First-principles data

Formula	System	Method	Remark	E_seg relative to the film center (negative favors segregation) [eV per N]
substrate-free ZrO2 film 6 cation layers thick, cut parallel to the (001) plane of the monoclinic P21/c crystal	2×1 cell, bare, doped with 1 N for O and 1 F for O per 54 Å² cell, dopants in the outermost cation layer	one-shot HSE06 on r2SCAN+rVV10 orbitals and geometries	the same calculation in r2SCAN+rVV10 missed its lab check	-0.840